Computed values

Compound	Space group	Functional	Result
W₃Te₂S₄	#156	r2SCAN+rVV10	W–S nearest-neighbor distance 2.43 Å; W–Te nearest-neighbor distance 2.69 Å
Pt₁₂Cr₃Ta	#123	r²SCAN	Cr–Pt nearest-neighbor distance 2.72 Å; shortest Pt–Pt bond length 2.75 Å; Ta–Pt nearest-neighbor distance 2.76 Å
Fe₂MnCl₆	#72	r2SCAN+U+rVV10	Fe–Cl nearest-neighbor distance 2.33 Å; Mn–Cl nearest-neighbor distance 2.37 Å
Al₃AgLa₃Ge₂	#189	r²SCAN	Ag–Al nearest-neighbor distance 2.80 Å; Al–Ge nearest-neighbor distance 2.92 Å; La–Ag nearest-neighbor distance 3.05 Å
silver cobaltite	#194	r2SCAN+U	Co–O nearest-neighbor distance 1.91 Å; Ag–O nearest-neighbor distance 2.10 Å
PrAu2Al2	P4/nmm	r²SCAN	Au–Al nearest-neighbor distance 2.51 Å; Pr–Al nearest-neighbor distance 3.36 Å
Rb₃GeF₇	#127	r²SCAN	Ge–F nearest-neighbor distance 1.80 Å; Rb–F nearest-neighbor distance 2.78 Å
AuNi₅Te₈	#216	r²SCAN	Ni–Te nearest-neighbor distance 2.51 Å; Au–Te nearest-neighbor distance 2.64 Å
ZrCu5Zn7	Imm2	r²SCAN	shortest Cu–Cu bond length 2.42 Å; Cu–Zn nearest-neighbor distance 2.46 Å; Zr–Zn nearest-neighbor distance 2.90 Å
Mn₃O₄F₂	#2	r2SCAN+U	Mn–O nearest-neighbor distance 1.87 Å; Mn–F nearest-neighbor distance 1.92 Å
BiAuCa₄	#11	r²SCAN	Ca–Au nearest-neighbor distance 2.93 Å; Ca–Bi nearest-neighbor distance 3.26 Å
Ag₂SrS₂	#141	r²SCAN	Ag–S nearest-neighbor distance 2.39 Å; Sr–S nearest-neighbor distance 2.98 Å
PdY₂	#139	r²SCAN	Y–Pd nearest-neighbor distance 3.03 Å
lithium beryllium phosphate	#82	r²SCAN	P–O nearest-neighbor distance 1.54 Å; Be–O nearest-neighbor distance 1.64 Å; Li–O nearest-neighbor distance 2.02 Å
VHfMg₂O₆	#1	r2SCAN+U	V–O nearest-neighbor distance 1.78 Å; Hf–O nearest-neighbor distance 1.99 Å; Mg–O nearest-neighbor distance 2.00 Å
C₁₆H₁₅N₃O₂S	#2	r2SCAN+rVV10	C–H nearest-neighbor distance 1.08 Å; shortest N–N bond length 1.30 Å; C–N nearest-neighbor distance 1.34 Å; shortest C–C bond length 1.38 Å; O–S nearest-neighbor distance 1.44 Å